- Au$_{4}$SnSb (gold tin antimonide) (space group C2/m, no. 12): r²SCAN ΔH$_{f}$ 0.02 eV/atom
- Na$_{2}$Li$_{2}$CaP$_{2}$ (sodium lithium calcium phosphide) (space group R$\bar{3}$m, no. 166): vdW-DF-cx (remark: doubtful: it includes the strain energy of another functional's geometry) ΔH$_{f}$ -0.72 eV/atom
- In$_{2}$CuGa$_{3}$O$_{6}$ (indium copper gallium oxide) (space group C2/m, no. 12): r²SCAN average distance from Cu to its 2 nearest neighbors 2.021 Å, average distance from In to its 2 nearest neighbors 2.227 Å
- BaGe2 (space group R-3m): HSE06 calculated E$_{gap}$ 0.00 eV [experimental value: BaGe2 (orthorhombic, Pnma): band gap = 1.0 eV]
- ordered Ga$_{0.4}$Al$_{0.6}$As (space group Imm2, no. 44): GFN1-xTB (tight binding) V/N 22.6 Å3/atom
- MgSc$_{2}$SiO$_{6}$ (space group R3, no. 146): LDA ΔH$_{f}$ -3.52 eV/atom
- GeSn2C3 (space group P3m1): HSE06 calculated E$_{gap}$ 2.07 eV
- Ti$_{3}$VCr$_{2}$N$_{6}$ (titanium vanadium chromium nitride) (space group C2/m, no. 12): LDA (remark: doubtful) N(E) within ~0.4 eV of E$_{F}$ 0.699 states/eV per atom, spin polarization P close to the Fermi level 8.13 %, maximum local spin moment 1.641 μB
- MgP$_{2}$ (magnesium phosphide) (space group I4$_{1}$22, no. 98): PBEsol V/N 21.1 Å3/atom
- BeCd$_{3}$Se$_{4}$ (beryllium cadmium selenide) (space group P$\bar{4}$3m, no. 215): r²SCAN density ρ 5.390 g/cm^3, mean nearest-neighbour distance 2.419 Å, unit-cell edge length a 5.887 Å, average distance from Be to its 4 nearest neighbors 2.280 Å, average distance from Cd to its 4 nearest neighbors 2.651 Å
- NaInO$_{2}$ (sodium indate) (space group I$\bar{4}$2d, no. 122): r²SCAN (remark: doubtful: two programs disagree under PBEsol) lattice constant c 8.310 Å
- Ba$_{3}$MgSe$_{4}$ (barium magnesium selenide) (space group Pm$\bar{3}$m, no. 221): PBEsol ΔH$_{f}$ -1.69 eV/atom